compound; symmetry; functional; maximum ρλ over the transport axes [×10⁻¹⁶ Ω m²]; degree of spin polarization of the current [%]
Ca4RuSn; C2/c; r2SCAN; 62.5; 24